Simulation summary

With r2SCAN+U, we obtain for Na₅O₄₄W₁₄ (P1̄) a states at the Fermi level per eV per atom of its element (W 5d) of 0.15 and a states at the Fermi level per eV per atom of its element (O 2p) of 0.017.

Calculations on Cl₁₄HfK (P1) with DFT-HSE06 yield a computed band gap of 1.20 eV.